Q: What does Boltzmann equation in PET-OMat, on a structure that the potential relaxed and DFT didn't give for Mg4VO5 in R-3m (temperature: 300)?
A: The mean LTC at 300 K (phonon Boltzmann equation, machine-learned force field) is 18.35 W/mK, the highest principal lattice thermal conductivity at 300 K from the Peierls–Boltzmann equation with a machine-learned force field is 20.42 W/mK, the LTC in the most thermally resistive direction at 300 K from the phonon Boltzmann equation with MLIP force constants is 14.21 W/mK, the κ_L,max/κ_L,min at 300 K (MLIP, BTE) is 1.44, the direction-averaged LTC in the isotopically pure limit at 300 K (MLP-based phonon BTE) is 19.73 W/mK and the mean ratio of phonon linewidth to phonon frequency at 300 K from the Boltzmann equation with MLIP force constants is 0.93 %.

Task: estimate the r²SCAN+rVV10 result for the (10-14) facet of rhombohedral Bi2SF4 in R-3m (remark: perhaps lowered by a distortion).
Answer: surface energy γ 0.53 J m⁻²

Task: estimate the HSE06 result for trigonal Zn3GaO3N in P3m1.
Answer: formation energy per atom -1.29 eV atom⁻¹

Task: estimate the Boltzmann equation in PET-OMat, on a structure that the potential relaxed and DFT didn't result for tetragonal Ta2VO6 in P42/mnm (temperature: 300).
Answer: relative coherence contribution to the lattice thermal conductivity at 300 K (BTE, machine-learned potential) 5.00 %, relative contribution of four-phonon processes to the scattering of heat-carrying modes at 300 K, from the Boltzmann transport equation with a machine-learned potential 8.0 %, phonon MFP at 50% of cumulative κ_L at 300 K from the Boltzmann transport equation with an MLIP 36.5 nm, κ_L along a at 300 K (MLIP, BTE) 9.26 W/mK, κ_lat along the b axis at 300 K from the phonon Boltzmann equation with a machine-learned potential 9.26 W/mK and c-axis lattice thermal conductivity at 300 K from the Boltzmann transport equation with a machine-learned potential 7.29 W/mK

Task: estimate the r²SCAN+U result for orthorhombic NiB4O7 in Ama2.
Answer: mean atomic volume 7.6 Å³/atom

Task: estimate the r²SCAN+rVV10 result for monoclinic Zn3Ge2Te5 in Cm.
Answer: mean atomic volume 28.5 Å³/atom

Task: estimate the r²SCAN with the coupling to phonons result for hexagonal ScNb4MoB12 in P6/mmm (spin-orbit: if heavy).
Answer: Sommerfeld coefficient γ (r2SCAN, SOC-corrected where applicable) 34.85 mJ/(mol K²)

Task: estimate the r²SCAN result for rhombohedral Tc3H in R-3c.
Answer: formation energy per atom -0.05 eV atom⁻¹

Q: What does r²SCAN+rVV10 give for monoclinic Li3CoTa2O8 in C2/m?
A: The shear modulus is 59 GPa and the tensile modulus is 150 GPa.

Task: estimate the a photodiode's simulation (drift-diffusion, with HSE06's gap and AMSET on r²SCAN's bands) result for rhombohedral GeSe in R3m (wavelength: 670, thickness: 2500, diameter: 30, bias: 5, gap: HSE06, bands: semilocal).
Answer: photodetector bandwidth 5.60 GHz, quantum efficiency under 670 nm illumination 100 %, η × f_3dB 5.60 GHz and photodiode saturation current density 1272.2 A/cm²

Q: What does r²SCAN+rVV10 give for rhombohedral MgZnGe3Te5 in R3m?
A: The net magnetic moment μ is 0.00 μ_B/atom.

Task: estimate the r²SCAN result for monoclinic Hf4Ta8Sb3As in Cm.
Answer: mass density 13.90 g/cm^3, decomposition energy (negative if stable) 23 meV atom⁻¹, cohesion energy 6.58 eV atom⁻¹ and D(E_F) 0.48 per eV per atom

Q: What does r²SCAN give for orthorhombic Sc2Sn3TeO12 in Cmm2 (temperature: 300)?
A: The largest eigenvalue of κ_lat (r2SCAN, phonon BTE, T = 300 K) is 21.42 W/mK, the mean κ_lat at 300 K with no phonon–isotope scattering (r2SCAN phonon BTE) is 20.59 W/mK, the Γ_4ph/Γ_total of heat-carrying phonons at 300 K (r2SCAN, BTE) is 2.8 %, the phonon mean-free-path at a normalised accumulated thermal conductivity of 0.5 at 300 K (Peierls–Boltzmann equation, r²SCAN) is 112.8 nm, the aa component of the lattice thermal conductivity tensor at 300 K (BTE with r2SCAN force constants) is 20.99 W/mK and the κ_lat,b (300 K, BTE, r2SCAN) is 18.01 W/mK.

Q: What does r²SCAN give for tetragonal Fe2Co3Al in P4/mmm?
A: The mean atomic volume is 11.4 Å³/atom.

Q: What does HSE06 give for matlockite-type CaHBr?
A: The theoretical smallest direct gap is 5.20 eV and the theoretical band gap with SOC is 5.15 eV.

Task: estimate the HSE06 result for murdochite-type Mg6MnO8.
Answer: maximum local magnetic moment 2.64 μB, μ_0M_s 0.00 T and lowest energy among non-FM spin configurations, referenced to FM -2 meV per magnetic atom